DFT results

Nb4Mn4Ni4AlGa3 (space group #215) by r2SCAN => calculated band-gap energy 0.00 eV
Pb4SnSe2Te3 (space group Cm) by HSE06 => minimum interatomic distance 2.940 angstrom
RhPt2(001) surface (space group #141), t_film = 11.6 Å by HISS => calculated band-gap energy 0.00 eV
In4NP2As (space group #25), point defect Sb_{N}, site fraction 1/4 by HSE06 => D(E) averaged from about 0.4 eV below to about 0.4 eV above EF 0.048 states/eV per atom
BaPt2Al2 (space group P4/nmm) by HSE06 => calculated band-gap energy 0.00 eV
Sc2BiS (space group #166) by HISS => D(E) averaged from about 0.2 eV below to about 0.2 eV above EF 0.391 states/eV per atom, mean Fermi velocity ⟨vF⟩ 5.627 10⁵ m/s
Ti2CrTa3C6 (space group #12), neutral point defect V_{Ta} (site 1 of 2), supercell size: 24 atoms by PBEsol => D(E) averaged from about 0.4 eV below to about 0.4 eV above EF 0.365 states/eV per atom, near-EF spin polarization 12.04 %, net magnetic moment of the simulation cell (spin only) 1.443 Bohr magnetons, maximum local spin moment 0.862 Bohr magnetons
Ir2AuZn4 (space group #65), point defect Cd_{Zn} (11-fold site), site fraction 1/16 by PET-OMat-S (machine-learned potential) => substitutional energy 0.63 eV
PdAu6Sn (space group P-6m2) by r2SCAN => D(E) averaged from about 0.4 eV below to about 0.4 eV above EF 0.308 states/eV per atom
In2Ga5As2Sb5 (space group #1), point defect Si_{Ga} (site 2 of 5), site fraction 1/10 by r2SCAN => cell length a 4.379 angstrom, unit-cell edge length b 9.565 angstrom, c 10.58 angstrom, mean distance between the dopant and its 4 nearest neighbours 2.507 angstrom, relative change in volume per atom -0.065 %
VSnS4 (space group #12) by HISS (remark: doubtful: the run may have ended in a false, metastable or unconverged electronic or spin state) => D(E) averaged from about 0.4 eV below to about 0.4 eV above EF 0.279 states/eV per atom, near-EF spin polarization 79.50 %, maximum local spin moment 1.645 Bohr magnetons
ScPt5 (space group #191) by PBEsol => ΔHf -0.47 eV per atom
Co7Al (space group #225), neutral point defect B_{i}, supercell size: 32 atoms by PBEsol+DMFT => largest paramagnetic-state d-shell local moment at long times 0.676 Bohr magnetons, largest unscreened (instantaneous) d-shell local moment 1.615 Bohr magnetons
Hf2VS4Te2 (space group #12) by rev-vdW-DF2 => magnetization M 0.17 μB/atom
LaYAl2 (space group #225), point defect Ni_{Al}, site fraction 1/16 by PBEsol (remark: doubtful) => substitutional energy 0.90 eV
TiRu2Ni3Al4, thin (110)-oriented layer, approximately 8 Å thick by LDA => work function 4.86 eV